Calculated properties

* cubic In2O3, Ga_In-Mg_In complex, charge 0, spin 1/2, on the In site with 6 O at a mean 2.18 Å and the In site with 6 O at a mean 2.19 Å, about C1 symmetry, nucleus: In with 6 O at 2.18 to 2.20 Å, 3.78 Å from the atom with the most spin: HSE06 hybrid DFT (remark: a lower, rearranged state exists) quadrupole coupling eQVzz/h of ¹¹⁵In 151 MHz, field-gradient asymmetry η 0.14, net spin on the atom (in its Voronoi cell) -0.002 electrons, net s spin on the atom (in its PAW sphere) -0.001 electrons, net p spin on the atom (in its PAW sphere) -0.001 electrons
* InGaZnO4 (P2/m), vanadium (V, which isn't a vacancy) on Ga's site, Ga and Zn ordered in rows, charge 0, spin 1, about Cs symmetry, nucleus: In with 6 O at 2.15 to 2.21 Å, 3.63 Å from the atom with the most spin, mean of 2 alike: r2SCAN on HSE06 geometries quadrupole coupling eQVzz/h of ¹¹⁵In 143 MHz, net spin on the atom (in its Voronoi cell) 0.004 electrons